ScAgSSe (space group Cm), -3% biaxial (010) strain at constant perpendicular cell length / r2SCAN / energy relative to the unstrained cell: 20.18 meV/atom / mean in-plane stress, positive in tension: -5.418 GPa